When a (010)-cut slab of Au₃In₂Sn (about 8 Å thick, orientation given in the ordered crystal's axes, with silver in place of the outermost indium) is calculated with HSE, the work function Φ is 4.42 eV.
We ran r²SCAN on the (101) surface of Mg2NbPd3 (P4/mmm) (8.5 Å film) and found that its work function Φ is 3.86 eV.
We ran N12 on a free-standing 2D crystal of monoclinic Ta₂W₂MoS₁₀ (No. 8) (2 layers thick) and found that its work function Φ is 5.49 eV.
When tetragonal RhGa₃(100) surface (No. 136) (film thickness 6.5 Å) is calculated with r²SCAN, the work function Φ is 4.41 eV.
When a (0001)-cut slab of MgAg₃In₃ (about 11 Å thick, orientation given in the ordered crystal's axes, with thallium in place of the outermost indium) is calculated with r²SCAN (remark: doubtful), the work function Φ is 3.88 eV.
When tetragonal IrPt₃(100) surface (No. 129) (film thickness 5.5 Å) is calculated with r²SCAN, the work function Φ is 5.61 eV.
When trigonal Pd₂In₃(112̄0) surface (No. 164) (film thickness 9.1 Å) is calculated with SCAN+rVV10, the work function Φ is 4.54 eV.
When orthorhombic TiMo(001) surface (No. 59) (film thickness 8.9 Å) is calculated with r²SCAN, the work function Φ is 4.59 eV.
We ran GGA-PBEsol on the (010) surface of Sc5SbSe4 (Immm) (9.7 Å film) and found that its work function Φ is 3.25 eV.
When orthorhombic ScHfGe₄(010) surface (No. 38) (film thickness 3.8 Å) is calculated with r2SCAN+SOC (remark: doubtful), the work function Φ is 4.58 eV.
When orthorhombic MnNi₅Zn₆(001) surface (No. 71) (film thickness 11.3 Å) is calculated with GGA-PBEsol, the work function Φ is 4.53 eV.
When monoclinic Au₂Pd₃Sn₂(001) surface (No. 12) (film thickness 13.1 Å) is calculated with GGA-PBEsol, the work function Φ is 4.65 eV.
We ran HSE on tetragonal SrIr₂Ge₂(100) surface (No. 139) (film thickness 8.4 Å) (remark: doubtful) and found that its work function Φ is 4.00 eV.
We ran HSE on tetragonal AgCu₂(110) surface (No. 139) (film thickness 7.7 Å) and found that its work function Φ is 4.15 eV.
We ran HSE12s on tetragonal TaNb₉(110) surface (No. 123) (film thickness 4.6 Å) and found that its work function Φ is 4.49 eV.
We ran r²SCAN on the (110) surface of TiIrCoSi (F-43m) (8.3 Å film) (remark: not the ground state) and found that its work function Φ is 4.51 eV.